| Formula | Symmetry | Case | lab value | Theory | Remark | Surface energy γ [J/m2] |
|---|---|---|---|---|---|---|
| rhombohedral BAlSb2 (11-20) | R3m | film thickness 6.1 Å | - | r2SCAN | - | 0.48 |
| Ta2NbSi6 | C222 | (001) surface, 19.8 Å film | - | vdW-DF-C09 | doubtful: it includes the strain energy of another functional's geometry | 2.88 |
| monoclinic W5Mo2 (110) | C2/m | film thickness 8.6 Å | - | MS2 | doubtful: it includes the strain energy of another functional's geometry | 3.86 |
| orthorhombic CoNi2Si6 (100) | Immm | film thickness 3.8 Å | - | PBEsol | - | 1.65 |
| FeSi-type CoSi (001) | - | film thickness 6.6 Å | - | PBE | doubtful: it includes the strain energy of another functional's geometry | 1.88 |
| Zr2GaSb | Amm2 | (010) surface, 7.7 Å film | - | PET-OMAD-S (machine-learned potential) | - | 1.69 |
| trigonal SiC2 (11-20) | P-3m1 | film thickness 7.3 Å | - | Tersoff (force field) | - | 1.42 |
| monoclinic HfNbO4 (001) | P2_1/c | film thickness 5.3 Å | - | BLYP | doubtful: it includes the strain energy of another functional's geometry | 1.00 |
| cubic RuCoNiAl (110) | F-43m | film thickness 8.1 Å | - | PBEsol | - | 2.30 |
| hexagonal Mg5In (10-10) | P-62m | film thickness 14.4 Å | - | r2SCAN | doubtful: it includes the strain energy of another functional's geometry | 0.80 |
| B1 LaSb (110) | - | film thickness 11.4 Å | - | MACE-MPA-0 (machine-learned potential) | - | 0.92 |
| β-KBiS2 (11-20) | - | film thickness 8.2 Å | - | r2SCAN+rVV10 | doubtful: it includes the strain energy of another functional's geometry | 0.46 |
| rock-salt TaC (001) | - | film thickness 11.1 Å | TaC (phase not stated): mean surface energy = 1.29 J/m² (1373 K) | PBEsol | - | 1.86 |
| Nb2SC | Imm2 | (010) surface, 6.4 Å film | - | PET-MAD-S 1.6 (machine-learned potential) | - | 2.00 |
| rhombohedral TiVC2 (10-10) | R-3m | film thickness 5.2 Å | - | LDA | doubtful: it includes the strain energy of another functional's geometry | 4.33 |
| NiCu | Pm-3m | (110) surface, 10.0 Å film | - | MEAM (force field) | - | 1.23 |
| monoclinic ordered Cd0.75Hg0.25S0.5Se0.5 (010) | Cm | film thickness 6.5 Å | - | PET-OMAD-S+D3(BJ) (machine-learned potential) | - | 0.54 |
| tetragonal CaBGeP (100) | P4/nmm | film thickness 10.0 Å | - | LDA | doubtful: it includes the strain energy of another functional's geometry | 0.84 |
| α-Pt2Si (100) | - | film thickness 7.9 Å | - | PET-OMat-S (machine-learned potential) | - | 1.45 |
| MoPt2 | Immm | (010) surface, 7.9 Å film | - | PBEsol | - | 3.12 |
| rhombohedral Bi (11-20) | R-3m | film thickness 11.5 Å | Bi (phase not stated): mean surface energy = 0.55 J/m² (523 K, approximate value) | PET-OMat-S (machine-learned potential) | - | 0.54 |
| hexagonal ordered Ta0.25Nb0.75N (11-20) | P-6m2 | film thickness 5.9 Å | - | SevenNet-0 (machine-learned potential) | - | 1.54 |
| monoclinic PtPdSi2 (010) | P2_1/m | film thickness 7.1 Å | - | PET-OMat-S (machine-learned potential) | - | 1.31 |
| tetragonal MoB (110) | I4_1/amd | film thickness 4.4 Å | - | SevenNet-0 (machine-learned potential) | - | 2.30 |